Compound	Case	Functional	Remark	Result
SiHCl3(ads) → SiCl3(ads) + H(ads) on tetragonal WSi2(112) (Si termination, Si precoverage 14.5 nm⁻²)	1.24 nm² of surface per periodic cell	r²SCAN+rVV10//rev-vdW-DF2	not checked against measurements; an adsorbed state may be short-lived; the surface itself rearranges; the search may have missed a lower arrangement of the layer	ΔE_rxn (species adsorbed separately) -1.62 eV
near-interface Si dangling bond with three Si back-bonds at Al2O3/Si(001)	0.5 Å into the Si from interface 2, the lower (001) face of Si against Al2O3, total charge 0, reaction: Si• + NH3 → Si-NH2 + H	r²SCAN+rVV10	one path at one site in one model; the bonds that change differ from those named; the end is hardly a minimum; the products have a lower arrangement; not checked against measurements	energy of the final state with respect to the neutral dangling bond plus free NH3 0.27 eV
bare amorphous InGaZnO4	one impact of a neutral 35 eV Ar atom, 0 K slab, normal-incidence trajectory whose line lies 0.86 Å from O 2.0 Å under the top and 1.02 Å from Zn 2.0 Å under the top	r²SCAN molecular dynamics	one trajectory, not a mean; a learned potential made the glass	largest depth attained by Ar along the inward normal from the uppermost host atom (negative above it) 1.34 Å; closest-approach distance r_min of the projectile to any gallium atom 2.37 Å; closest-approach distance r_min of the projectile to any indium atom 3.02 Å; closest-approach distance r_min of the projectile to any oxygen atom 1.63 Å; closest-approach distance r_min of the projectile to any zinc atom 1.48 Å; max. recoil KE of any O slab atom 6.16 eV
gas-phase dissociative ionization e⁻ + SbH(iPr)2 → Sb(iPr)2⁺ + H + 2 e⁻	-	B2GP-PLYP-D3(BJ)//ωB97X-D3(BJ)	not checked against measurements	Eth (thermochemical, 0 K) 9.82 eV
Lu-substituted polar orthorhombic Hf0.5Zr0.5O2 with Lu on 6.25% of cation sites and 1.56% of the O sites vacant to compensate it	-2% biaxial strain relative to the polar phase's (001) plane, lowest-energy orientation for this phase, one Hf15Zr15Lu2O63 SQS cell	DFT (r2SCAN)	not checked against measurements	calculated electronic band gap (counting any defect levels) 3.9 eV
reaction RhCp(CO)2* → RhCp(CO)* + CO* on Rh(111) precovered with 5.7 CO per nm²	1.57 nm² of surface per periodic cell	harmonic transition-state theory on optB88-vdW//rev-vdW-DF2	the same calculation in rev-vdW-DF2 missed its lab check on clean surfaces' barriers; may be too fast, as any rise to the separated fragments isn't counted	lg(k_fwd/s⁻¹) at 200 °C 12.4; lg(k_fwd/s⁻¹) at 300 °C 12.4; lg(k_fwd/s⁻¹) at 400 °C 12.5; log10 of the unblocked reaction probability per gas-surface encounter at 300 °C (no blocking by the layer) 0.0
gaseous WSCl	name: chlorosulfidotungsten	G0W0@ωB97X-D3(BJ)//ωB97X-D3(BJ)	not checked against measurements	binding energy of occupied level 1, counted from the highest, with levels of like energy grouped 9.1 eV; binding energy of occupied level 2, counted from the highest, with levels of like energy grouped 9.2 eV; binding energy of occupied level 3, counted from the highest, with levels of like energy grouped 9.6 eV; binding energy of occupied level 4, counted from the highest, with levels of like energy grouped 10.6 eV; binding energy of occupied level 5, counted from the highest, with levels of like energy grouped 10.8 eV; binding energy of occupied level 6, counted from the highest, with levels of like energy grouped 11.2 eV
the gas-phase reaction [ZnMe(SH)]2 → 2 ZnMe(SH)	-	ωB97M-V//PBE0-D3(BJ)	not checked against measurements	ΔG (298 K, 1 bar) 20 kJ/mol; ΔG (500 K, 1 bar) -18 kJ/mol; ΔG (700 K, 1 bar) -55 kJ/mol